With DFT-r2SCAN, we obtain for the Pd-Be compound Pd₃Be in Cmcm an unscreened Drude plasma frequency ħω_p of 5.40 eV, a lowest principal unscreened plasma frequency of 4.67 eV, a lowest plasmon energy of 21.91 eV, a −ε′/ε″ (633 nm) of 0.38, a solar absorptance of an opaque sample of 35 % and a fraction of daylight transmitted by a 10-nm-thick film of 23 %.
With DFT-r2SCAN, we obtain for In₂Pt₂PdZr₃Mg in Amm2 an unscreened Drude plasma frequency ħω_p of 3.14 eV, a lowest principal unscreened plasma frequency of 1.36 eV, a lowest plasmon energy of 14.05 eV, a −ε′/ε″ (633 nm) of 0.04, a solar absorptance of an opaque sample of 44 % and a fraction of daylight transmitted by a 10-nm-thick film of 20 %.
With DFT-r2SCAN, we obtain for the Sr-Ga-Sn compound SrGa₄Sn₄ in P4₂/nmc an unscreened Drude plasma frequency ħω_p of 3.89 eV, a lowest principal unscreened plasma frequency of 3.80 eV, a lowest plasmon energy of 12.95 eV, a −ε′/ε″ (633 nm) of 0.83, a solar absorptance of an opaque sample of 23 % and a fraction of daylight transmitted by a 10-nm-thick film of 12 %.
Calculations on Y₂SnS (yttrium tin sulfide) in R3m with DFT-r2SCAN yield an unscreened Drude plasma frequency ħω_p of 4.04 eV, a lowest principal unscreened plasma frequency of 3.06 eV, a lowest plasmon energy of 15.13 eV, a −ε′/ε″ (633 nm) of 0.08, a solar absorptance of an opaque sample of 45 % and a fraction of daylight transmitted by a 10-nm-thick film of 30 %.